{"formula": "Ba3MgO(100)", "sg": "Pm-3m, #221", "xc": "r2SCAN meta-GGA", "remark": "on the Ba2O side of (100), nearest to O", "r2SCAN activation energy for dissociation of adsorbed H2 [eV]": 0.22, "r2SCAN activation energy for H2 dissociation from the gas phase [eV]": 0.13, "r²SCAN co-adsorption energy of adjacent H2 fragments [eV]": -0.02, "ETS(H2 dissociation, r²SCAN) [eV]": 0.13}
{"formula": "Nb11Ga4(10-1)", "sg": "P2/m, #10", "xc": "r2SCAN meta-GGA", "remark": "on the Nb3Ga side of (10−1), next to Nb", "r2SCAN activation energy for dissociation of adsorbed H2 [eV]": 0.00, "r²SCAN co-adsorption energy of adjacent H2 fragments [eV]": -1.64}
{"formula": "Zr3Cu3O", "sg": "Fd-3m", "case": "(111) surface", "xc": "r2SCAN meta-GGA", "remark": "on the Zr side of (111), next to Zr", "r2SCAN activation energy for dissociation of adsorbed H2 [eV]": 0.04, "ETS(H2 dissociation, r²SCAN) [eV]": -0.45}
{"formula": "Sc5SbTe4(01-12)", "sg": "R-3m, #166", "xc": "r2SCAN meta-GGA", "remark": "on (01−12), next to Sc", "r2SCAN activation energy for dissociation of adsorbed H2 [eV]": 0.13, "ETS(H2 dissociation, r²SCAN) [eV]": -0.11, "r²SCAN co-adsorption energy of adjacent H2 fragments [eV]": -0.50}
{"formula": "HfZrC2(110)", "sg": "P4/mmm, #123", "xc": "r2SCAN meta-GGA", "remark": "on (110), next to C and Hf", "r2SCAN activation energy for dissociation of adsorbed H2 [eV]": 0.58, "r2SCAN activation energy for H2 dissociation from the gas phase [eV]": 0.45, "ETS(H2 dissociation, r²SCAN) [eV]": 0.45}
{"formula": "V10Ge3Si3", "sg": "Fmm2", "case": "(100) surface", "xc": "r2SCAN meta-GGA", "remark": "on (100), next to V", "r2SCAN activation energy for dissociation of adsorbed H2 [eV]": 0.04, "r²SCAN co-adsorption energy of adjacent H2 fragments [eV]": -1.02, "ETS(H2 dissociation, r²SCAN) [eV]": -0.46}
{"formula": "scheelite-type NaNdW2O8(112)", "sg": "I-4, #82", "xc": "r2SCAN meta-GGA", "remark": "on the second side of (112), next to Nd and O", "r2SCAN activation energy for dissociation of adsorbed H2 [eV]": 0.97, "r2SCAN activation energy for H2 dissociation from the gas phase [eV]": 0.788, "ETS(H2 dissociation, r²SCAN) [eV]": 0.79}
{"formula": "Zr4Ru2In5(100)", "sg": "P2/m, #10", "xc": "r2SCAN meta-GGA", "remark": "on (100), next to Zr", "r2SCAN activation energy for dissociation of adsorbed H2 [eV]": 0.25, "ETS(H2 dissociation, r²SCAN) [eV]": -0.03}
{"formula": "Bi2MgO5(010)", "sg": "Pbca, #61", "xc": "r2SCAN meta-GGA", "remark": "on (010), nearest to O", "r2SCAN activation energy for dissociation of adsorbed H2 [eV]": 0.92, "r2SCAN activation energy for H2 dissociation from the gas phase [eV]": 0.852, "ETS(H2 dissociation, r²SCAN) [eV]": 0.85}
{"formula": "LiCaAu5", "sg": "I-4m2", "case": "(110) surface", "xc": "r2SCAN meta-GGA", "remark": "on the CaAu2 side of (110), next to Au", "r2SCAN activation energy for dissociation of adsorbed H2 [eV]": 0.76, "r2SCAN activation energy for H2 dissociation from the gas phase [eV]": 0.65, "r²SCAN co-adsorption energy of adjacent H2 fragments [eV]": 0.04, "ETS(H2 dissociation, r²SCAN) [eV]": 0.65}
{"formula": "ThMn2Si2(001)", "sg": "I4/mmm, #139", "xc": "r2SCAN meta-GGA", "remark": "on the Th side of (001), nearest to Si and Th", "r2SCAN activation energy for dissociation of adsorbed H2 [eV]": 0.17, "r2SCAN activation energy for H2 dissociation from the gas phase [eV]": 0.077, "ETS(H2 dissociation, r²SCAN) [eV]": 0.08}
{"formula": "Sc4TaN5(010)", "sg": "Immm, #71", "xc": "r2SCAN meta-GGA", "remark": "on (010), next to N and Sc", "r2SCAN activation energy for dissociation of adsorbed H2 [eV]": 0.57, "r2SCAN activation energy for H2 dissociation from the gas phase [eV]": 0.467, "r²SCAN co-adsorption energy of adjacent H2 fragments [eV]": 0.29, "ETS(H2 dissociation, r²SCAN) [eV]": 0.47}
{"formula": "CeTc4P2(010)", "sg": "Cmmm, #65", "xc": "r2SCAN meta-GGA", "remark": "on (010), next to Ce and P", "r2SCAN activation energy for dissociation of adsorbed H2 [eV]": 0.75, "r2SCAN activation energy for H2 dissociation from the gas phase [eV]": 0.623, "r²SCAN co-adsorption energy of adjacent H2 fragments [eV]": 0.64, "ETS(H2 dissociation, r²SCAN) [eV]": 0.62}
{"formula": "HfGa8C7", "sg": "R-3m", "case": "(10-14) surface", "xc": "r2SCAN meta-GGA", "remark": "on (10−14), next to C and Hf", "r2SCAN activation energy for dissociation of adsorbed H2 [eV]": 0.59, "r2SCAN activation energy for H2 dissociation from the gas phase [eV]": 0.486, "r²SCAN co-adsorption energy of adjacent H2 fragments [eV]": -0.06, "ETS(H2 dissociation, r²SCAN) [eV]": 0.49}
{"formula": "LaLuO2(10-14)", "sg": "R-3m, #166", "xc": "r2SCAN meta-GGA", "remark": "on (10−14), next to La", "r2SCAN activation energy for dissociation of adsorbed H2 [eV]": 0.06, "ETS(H2 dissociation, r²SCAN) [eV]": -0.06}
{"formula": "CuAl2O4 spinel(100)", "xc": "r2SCAN meta-GGA", "remark": "on (100), nearest to Cu and O", "r2SCAN activation energy for dissociation of adsorbed H2 [eV]": 0.65, "r2SCAN activation energy for H2 dissociation from the gas phase [eV]": 0.57, "ETS(H2 dissociation, r²SCAN) [eV]": 0.57}
{"formula": "K2Zn5As4(100)", "sg": "Cmcm, #63", "xc": "r2SCAN meta-GGA", "remark": "on (100), next to As, K and Zn", "r2SCAN activation energy for dissociation of adsorbed H2 [eV]": 0.82, "r2SCAN activation energy for H2 dissociation from the gas phase [eV]": 0.77, "ETS(H2 dissociation, r²SCAN) [eV]": 0.77}
{"formula": "K2LiNbO4(001)", "sg": "P21/c, #14", "xc": "r2SCAN meta-GGA", "remark": "on (001), next to K, Nb and O", "r2SCAN activation energy for dissociation of adsorbed H2 [eV]": 1.17, "r2SCAN activation energy for H2 dissociation from the gas phase [eV]": 1.097, "ETS(H2 dissociation, r²SCAN) [eV]": 1.10}
{"formula": "HfZr4N4(001)", "sg": "I4/m, #87", "xc": "r2SCAN meta-GGA", "remark": "on (001), next to Zr", "r2SCAN activation energy for dissociation of adsorbed H2 [eV]": 0.47, "r2SCAN activation energy for H2 dissociation from the gas phase [eV]": 0.287, "ETS(H2 dissociation, r²SCAN) [eV]": 0.29}
{"formula": "Hf3ZnN(130)", "sg": "Cmcm, #63", "xc": "r2SCAN meta-GGA", "remark": "on (130), next to Hf", "r2SCAN activation energy for dissociation of adsorbed H2 [eV]": 0.08, "ETS(H2 dissociation, r²SCAN) [eV]": -0.31}
{"formula": "Gd3GaO(100)", "sg": "Pm-3m, #221", "xc": "r2SCAN meta-GGA", "remark": "on the Gd2O side of (100), next to Gd", "r2SCAN activation energy for dissociation of adsorbed H2 [eV]": 0.07, "r²SCAN co-adsorption energy of adjacent H2 fragments [eV]": -1.28, "ETS(H2 dissociation, r²SCAN) [eV]": -0.20}
{"formula": "EuAu2Hg(110)", "sg": "Cmcm, #63", "xc": "r2SCAN meta-GGA", "remark": "on (110), next to Au, Eu and Hg", "r2SCAN activation energy for dissociation of adsorbed H2 [eV]": 0.71, "r2SCAN activation energy for H2 dissociation from the gas phase [eV]": 0.623, "r²SCAN co-adsorption energy of adjacent H2 fragments [eV]": 0.63, "ETS(H2 dissociation, r²SCAN) [eV]": 0.62}
{"formula": "AgCdInSe3(010)", "sg": "Cm, #8", "xc": "r2SCAN meta-GGA", "remark": "on (010), next to In and Se", "r2SCAN activation energy for dissociation of adsorbed H2 [eV]": 0.89, "r2SCAN activation energy for H2 dissociation from the gas phase [eV]": 0.829, "r²SCAN co-adsorption energy of adjacent H2 fragments [eV]": 0.30, "ETS(H2 dissociation, r²SCAN) [eV]": 0.83}
{"formula": "Ti2InN(10-10)", "sg": "P63/mmc, #194", "xc": "r2SCAN meta-GGA", "remark": "on (10−10), next to Ti", "r2SCAN activation energy for dissociation of adsorbed H2 [eV]": 0.26, "ETS(H2 dissociation, r²SCAN) [eV]": 0.00}
{"formula": "Lu2W3O12", "sg": "Pbcn", "case": "(100) surface", "xc": "r2SCAN meta-GGA", "remark": "on (100), next to O and W", "r2SCAN activation energy for dissociation of adsorbed H2 [eV]": 1.86, "r2SCAN activation energy for H2 dissociation from the gas phase [eV]": 1.689, "r²SCAN co-adsorption energy of adjacent H2 fragments [eV]": 0.96, "ETS(H2 dissociation, r²SCAN) [eV]": 1.69}
{"formula": "ThZn12", "sg": "I4/mmm", "case": "(101) surface", "xc": "r2SCAN meta-GGA", "remark": "on the first side of (101), next to Th and Zn", "r2SCAN activation energy for dissociation of adsorbed H2 [eV]": 0.48, "r2SCAN activation energy for H2 dissociation from the gas phase [eV]": 0.251, "r²SCAN co-adsorption energy of adjacent H2 fragments [eV]": -0.40, "ETS(H2 dissociation, r²SCAN) [eV]": 0.25}
{"formula": "Cu2Ge3O8(100)", "sg": "C2/m, #12", "xc": "r2SCAN meta-GGA", "remark": "on (100), nearest to Cu and O", "r2SCAN activation energy for dissociation of adsorbed H2 [eV]": 0.68, "r2SCAN activation energy for H2 dissociation from the gas phase [eV]": 0.528, "r²SCAN co-adsorption energy of adjacent H2 fragments [eV]": -0.22, "ETS(H2 dissociation, r²SCAN) [eV]": 0.53}
{"formula": "α-BaZn2As2(001)", "xc": "r2SCAN meta-GGA", "remark": "on (001), next to As and Ba", "r2SCAN activation energy for dissociation of adsorbed H2 [eV]": 0.56, "r2SCAN activation energy for H2 dissociation from the gas phase [eV]": 0.478, "ETS(H2 dissociation, r²SCAN) [eV]": 0.48}
{"formula": "hexagonal YInO3(11-20)", "sg": "P63cm, #185", "xc": "r2SCAN meta-GGA", "remark": "on (11−20), nearest to In and O", "r2SCAN activation energy for dissociation of adsorbed H2 [eV]": 0.63, "r2SCAN activation energy for H2 dissociation from the gas phase [eV]": 0.493, "ETS(H2 dissociation, r²SCAN) [eV]": 0.49}
{"formula": "ZrS2(100)", "sg": "Fd-3m, #227", "xc": "r2SCAN meta-GGA", "remark": "on (100), nearest to S and Zr", "r2SCAN activation energy for dissociation of adsorbed H2 [eV]": 0.98, "r2SCAN activation energy for H2 dissociation from the gas phase [eV]": 0.804, "r²SCAN co-adsorption energy of adjacent H2 fragments [eV]": 0.72, "ETS(H2 dissociation, r²SCAN) [eV]": 0.80}
{"formula": "wurtzite ZnO(10-10)", "xc": "r2SCAN meta-GGA", "remark": "on (10−10), next to O and Zn", "r2SCAN activation energy for dissociation of adsorbed H2 [eV]": 0.24, "r2SCAN activation energy for H2 dissociation from the gas phase [eV]": 0.1, "r²SCAN co-adsorption energy of adjacent H2 fragments [eV]": -0.34, "ETS(H2 dissociation, r²SCAN) [eV]": 0.10}
{"formula": "MgVO3(111)", "sg": "Cmcm, #63", "xc": "r2SCAN meta-GGA", "remark": "on (111), next to O and V", "r2SCAN activation energy for dissociation of adsorbed H2 [eV]": 0.52, "r2SCAN activation energy for H2 dissociation from the gas phase [eV]": 0.407, "r²SCAN co-adsorption energy of adjacent H2 fragments [eV]": -0.10, "ETS(H2 dissociation, r²SCAN) [eV]": 0.41}